DFT results

r2SCAN predicts that Mg2Zr3In3 in C222 (remark: doubtful: the cell and its end members may not have kept one structure) has a ΔE<sub>mix</sub> vs. I4/mmm MgZr<sub>3</sub> and I4/mmm MgIn<sub>3</sub> of -128.0 meV atom⁻¹.